orthorhombic Ga2O3 (gallium oxide) in Cmc21
functional: TASK
calculated offset of the lowest direct gap above the band gap from the TASK meta-GGA: 0.00 eV

tetragonal GaOF in P41212
functional: TASK
calculated offset of the lowest direct gap above the band gap from the TASK meta-GGA: 0.00 eV

hexagonal Nb2Ba4O9 in P63/m
functional: TASK
calculated offset of the lowest direct gap above the band gap from the TASK meta-GGA: 0.00 eV

Ba2P7Br in P21/m
functional: TASK
calculated offset of the lowest direct gap above the band gap from the TASK meta-GGA: 0.29 eV

Sr3ZnO4 in R-3c
functional: TASK
calculated offset of the lowest direct gap above the band gap from the TASK meta-GGA: 0.00 eV

orthorhombic InSiAs in Imm2
functional: TASK
calculated offset of the lowest direct gap above the band gap from the TASK meta-GGA: 0.11 eV

orthorhombic AlInN2 in Pna21
functional: TASK
calculated offset of the lowest direct gap above the band gap from the TASK meta-GGA: 0.00 eV

tetragonal Ga2SiS in I-42d
functional: TASK
calculated offset of the lowest direct gap above the band gap from the TASK meta-GGA: 0.23 eV

Mg4ZnSe5 in R3m
functional: TASK
calculated offset of the lowest direct gap above the band gap from the TASK meta-GGA: 0.00 eV

ZnAlON in Pmc21
functional: TASK
calculated offset of the lowest direct gap above the band gap from the TASK meta-GGA: 0.41 eV

rhombohedral InAsO3 in R3m
functional: TASK
calculated offset of the lowest direct gap above the band gap from the TASK meta-GGA: 0.48 eV

trigonal Cu3CsO2 in P-3m1
functional: TASK
calculated offset of the lowest direct gap above the band gap from the TASK meta-GGA: 0.05 eV

tetragonal ZnIn2O4 (zinc indate) in P4122
functional: TASK
calculated offset of the lowest direct gap above the band gap from the TASK meta-GGA: 0.00 eV

spinel Y2CdS4 in Fd-3m
functional: TASK
calculated offset of the lowest direct gap above the band gap from the TASK meta-GGA: 0.00 eV

cubic SnCoNb in F-43m
functional: TASK
calculated offset of the lowest direct gap above the band gap from the TASK meta-GGA: 0.42 eV

BaCaMgP2 in P3m1
functional: TASK
calculated offset of the lowest direct gap above the band gap from the TASK meta-GGA: 0.12 eV